{"formula": "BaRh2Cu", "sg": "R3m", "xc": "r²SCAN", "elastic stiffness C11 [GPa]": 201, "elastic stiffness C12 [GPa]": 80.4, "elastic stiffness C13 [GPa]": 18.9, "elastic stiffness C33 [GPa]": 118, "elastic stiffness C44 [GPa]": 9.1, "elastic stiffness C14 [GPa]": 4.7}
{"formula": "Ba2MgPd4Ge3", "sg": "P-4m2", "xc": "r²SCAN", "average Bader charge of Ba [e]": 1.25, "average Bader charge of Mg [e]": 1.48, "average Bader charge of Pd [e]": -0.87, "average Bader charge of Ge [e]": -0.17}